Task: estimate the transition-state theory on optB88-vdW//r2SCAN+rVV10 result for HfCl4 adsorbed on a full inhibitor layer of aniline (bound by aniline + NH2* → C6H6N* + NH3; 3.8 per nm²), less one molecule per cell, on aminated (001) surface of monoclinic HfO$_2$ with bridging NH$_2$ and OH densities of 3.8 and 3.8 nm⁻², respectively (1.06 nm² cell, gas at 10 Pa) (remark: not checked against measurements; the slab has a lower form; with estimated vibrations).
Answer: common logarithm of the fraction of sites occupied by the intact molecule at equilibrium at 250 °C, disregarding reactions 0.0

Q: What does transition-state theory on optB88-vdW//r2SCAN+rVV10 give for the reaction O-H* + Ru(EtCp)2 → O-Ru(EtCp)* + EtCpH (Ru(EtCp)2 = bis(ethylcyclopentadienyl)ruthenium) at a full inhibitor layer of 2,2,6,6-tetramethyl-3,5-heptanedione (enol) (bound by Hthd + OH* → C11H19O2* + H2O; 1.4 per nm²) on amorphous SiO$_2$ with 4.1 OH/nm² (1.45 nm² cell, gas at 10 Pa) (remark: not checked against measurements; one patch of a glass that a learned potential made; the reference layer relaxed to a lower form; the slab has a lower form; with estimated vibrations)?
A: The common logarithm of k$_{des}$ in s⁻¹ for the volatile product at 250 °C is 7.7 and the log10 γ (γ = reaction probability per collision) at 250 °C is -26.7.

Q: What does rev-vdW-DF2//r2SCAN+rVV10 give for the reaction [C6H5N]H* + SiH(NMe2)3 → [C6H5N]SiH(NMe2)2* + HNMe2 (SiH(NMe2)3 = tris(dimethylamino)silane) at a full inhibitor layer of aniline (bound by aniline → C6H6N* + ½ H2; 2.7 per nm²) on clean W(110) (1.48 nm² cell) (remark: not checked against measurements)?
A: The transition-state level, with the zero of energy at the separated reactants is 1.25 eV, the E$_{TS}$ − E$_{IS}$, with the adsorbed state as initial state (IS) is 1.98 eV, the adsorbed-product state energy with respect to the isolated reactants is -0.07 eV and the ΔE$_{rxn}$ (separated reactants → separated products) is 0.26 eV.

Task: estimate the r2SCAN+rVV10 result for the reaction Hf(NMe2)4 → Hf(NMe2)3* + NMe2* (Hf(NMe2)4 = tetrakis(dimethylamido)hafnium) at a full inhibitor layer of p-toluidine (bound by toluidine → C7H8N* + ½ H2; 1.9 per nm²) on clean Ru(0001) (1.57 nm² cell) (remark: not checked against measurements; from a constrained structure, not a true saddle; the inhibitors move aside, over an unknown barrier).
Answer: transition-state level, with the zero of energy at the separated reactants 1.07 eV, E$_{TS}$ − E$_{IS}$, with the adsorbed state as initial state (IS) 1.94 eV and ΔE$_{TS}$, inhibited minus uninhibited surface, each at its best site 4.26 eV

Q: What does transition-state theory on optB88-vdW//r2SCAN+rVV10 give for the reaction [C6H5N]H* + MoO2(acac)2 → [C6H5N]MoO(OH)(acac)2* (MoO2(acac)2 = bis(acetylacetonato)dioxomolybdenum) at a full inhibitor layer of aniline (bound by aniline → C6H6N* + ½ H2; 4.5 per nm²) on bare TiN(100) (1.78 nm² cell, gas at 10 Pa) (remark: not checked against measurements; from a constrained structure, not a true saddle; its electronic state is in doubt; with estimated vibrations)?
A: The base-10 logarithm of the unimolecular rate constant from the adsorbed state in s⁻¹ at 250 °C is -38.1.

Task: estimate the transition-state theory on rev-vdW-DF2//r2SCAN+rVV10 result for the reaction N-H* + MoCl5 → N-MoCl4* + HCl on NH$_2$- and H-passivated Si(100)-(2×1) with one of each on every dimer and the NH$_2$ groups lined up on a single side of the row (1.18 nm² cell, gas at 10 Pa) (remark: this method missed its lab check on sticking probabilities; a higher saddle may lie on the way; other bonds change too; the adsorbed by-product has given its proton to another atom; the saddle covers only part of the step; the saddle may be that of another motion).
Answer: base-10 logarithm of the reverse rate coefficient in s⁻¹ at 250 °C 12.3

Q: What does rev-vdW-DF2//r2SCAN+rVV10 give for the reaction Ru(EtCp)2 → C14H17Ru* + H* (by C-H scission; Ru(EtCp)2 = bis(ethylcyclopentadienyl)ruthenium) at a full inhibitor layer of butanethiol (bound by BuSH → C4H9S* + H*; 4.4 per nm²) on clean NiSi(010) (Pnma setting, b the shortest axis) (1.13 nm² cell) (remark: not checked against measurements; a surface atom is drawn up, over an unknown barrier; from a constrained structure, not a true saddle; the slab has a lower form)?
A: The transition-state level, with the zero of energy at the separated reactants is 3.47 eV, the E$_{TS}$ − E$_{IS}$, with the adsorbed state as initial state (IS) is 4.17 eV and the ΔE$_{TS}$, inhibited minus uninhibited surface, each at its best site is 4.50 eV.

Q: What does ωB97M-V//r2SCAN+rVV10 give for the reaction O-H* + MoO2Cl2 → O-MoO2Cl* + HCl at a full inhibitor layer of butylphosphonic acid (bound by BuPO3H2 + OH* → PC4H10O3* + H2O; 1.4 per nm²) on amorphous WO$_3$, OH coverage 4.1 nm⁻² (native WOx model) (1.46 nm² cell) (remark: not checked against measurements; one patch of a glass that a learned potential made)?
A: The adsorbed-product state energy with respect to the isolated reactants is -0.33 eV and the ΔE$_{rxn}$ (separated reactants → separated products) is 0.08 eV.

Q: What does transition-state theory on HSE06-D3(BJ)//r2SCAN+rVV10 give for diethylzinc adsorbed on a full inhibitor layer of aniline (bound by aniline + OH* → C6H6N* + H2O; 4.5 per nm²) on amorphous Al$_2$O$_3$ with 7.2 OH/nm² (1.11 nm² cell) (remark: not checked against measurements; one patch of a glass that a learned potential made; the slab has a lower form; with estimated vibrations)?
A: The log10 of the molecular desorption rate constant in s⁻¹ at 150 °C is 12.3.

Q: What does transition-state theory on rev-vdW-DF2//r2SCAN+rVV10 give for the reaction Ru(tmm)(CO)3 → Ru(tmm)(CO)2* + CO* (Ru(tmm)(CO)3 = tricarbonyl(trimethylenemethane)ruthenium) at a full inhibitor layer of butanal (bound by butanal → C4H7O* + ½ H2; 6.1 per nm²) on clean Co(0001) (1.47 nm² cell, gas at 10 Pa) (remark: not checked against measurements; from a constrained structure, not a true saddle; the inhibitors move aside, over an unknown barrier; with estimated vibrations)?
A: The base-10 logarithm of the unimolecular rate constant from the adsorbed state in s⁻¹ at 250 °C is -45.1.

Q: What does rev-vdW-DF2//r2SCAN+rVV10 give for the reaction Ru(acac)3 → C15H20O6Ru* + H* (by C-H scission, on the surface's metal atoms; Ru(acac)3 = tris(acetylacetonato)ruthenium) on distorted bare cubic TaN(100) surface (1.54 nm² cell) (remark: r2SCAN+rVV10 missed its lab check on barriers; a structure isn't fully relaxed; crowded by its periodic images; its electronic state is in doubt; the ideal slab's distortion is peculiar to this cell)?
A: The transition-state level, with the zero of energy at the separated reactants is -5.35 eV.

Task: estimate the r2SCAN+rVV10 result for the reaction Ru(EtCp)2 → C14H17Ru* + H* (by C-H scission; Ru(EtCp)2 = bis(ethylcyclopentadienyl)ruthenium) at a full inhibitor layer of aniline (bound by aniline → C6H6N* + ½ H2; 3.9 per nm²) on clean Cu(100) (1.01 nm² cell).
Answer: net Bader charge of the reacting C atom at the TS -0.18 e and net Bader charge of the reacting H atom at the TS -0.12 e